Task: estimate the PET-OMat-S (machine-learned potential) result for Pt3Ni2In in P4/mmm.
Answer: elastic constant C44 77.53 GPa, Poisson's ratio (Hill average) 0.401, longitudinal speed of sound in a polycrystal 3.946 km/s, transverse speed of sound in a polycrystal 1.603 km/s and elastic Debye temperature 220.3 K

Q: What does PBEsol give for LiInO2 in R3m?
A: The lowest optical phonon at the zone centre (negative if imaginary) is -57.27 cm⁻¹, the mean electronic relative permittivity is 4.061, the long-wavelength refractive index (mean over directions) is 2.015 and the birefringence (extraordinary less ordinary index) is -0.192.

Task: estimate the HSE12 result for ordered In0.5Al2.5N2Sb in R3 (cell parameters taken from InAl5N4As2).
Answer: calculated band gap 0.80 eV

Q: What does QSGW give for ScIn2N3 in P-3m1?
A: The calculated band gap is 2.41 eV.